Calculations on substitutional Sb on the Se site in Ba2TiS3Se [Immm] (substituted fraction x = 1/5) with optPBE-vdW yield a calculated widest gap near the Fermi level of 0.207 eV and a calculated gap between filled and empty levels of 0.000 eV.
With r2SCAN+D3(BJ), we obtain for TiAgIn [P6_3/mmc] a density of states within about 0.2 eV of the Fermi level of 0.880 states/eV per atom.
Calculations on TaNb2HfO8 [Pmmm] with SevenNet-0 (machine-learned potential) yield an elastic Debye temperature of 395.6 K.
Calculations on substitutional Pt on the Pd site in Ba8Pd3Cu [R-3m] (substituted fraction x = 1/6) with DFT-PBEsol yield a substitution energy of -0.65 eV.
Calculations on a neutral missing S atom (site 3 of 5) in CdHg3ZnS5 [Cm] (30-atom supercell, elemental reference states) with DFT-PBEsol yield a formation energy of 1.37 eV.
Calculations on BaAgCrTe3 [P21/m] with WC (remark: doubtful: it includes the strain energy of another functional's geometry) yield a formation energy of -0.69 eV/atom.
With WC, we obtain for substitutional Ta on the W site in WMo2Cr [P4mm] (substituted fraction x = 1/8) a density of states within about 0.4 eV of the Fermi level of 0.654 states/eV per atom.
Calculations on the (100) face of MoIr2Co [I4/mmm] (film thickness 3.8 Å) with vdW-DF-cx (remark: doubtful: it includes the strain energy of another functional's geometry) yield a surface energy of 3.72 J/m2.
With r2SCAN+D3(BJ), we obtain for a neutral missing Zr atom in CuZrBr6 [C2] (periodic cell with 32 atoms) a net spin moment of the cell of 2 μB and a largest spin moment on one atom of 0.479 μB.
Calculations on the (111) face of VCr [Fd-3m] (film thickness 10.0 Å) with DFT (LDA) yield a density of states within about 0.2 eV of the Fermi level of 1.100 states/eV per atom.
With DFT-HSE06, we obtain for Sr2Ca3Bi2O2 [P-4m2] (remark: doubtful: it includes the strain energy of another functional's geometry) an energy of mixing from Sr5Bi2O2 and Ca5Bi2O2 in the P4/mmm structure of 9.672 meV/atom.
With PET-OMat-S (machine-learned potential), we obtain for LaY3Si4 [Cm] a volume of 22.7 Å³/atom.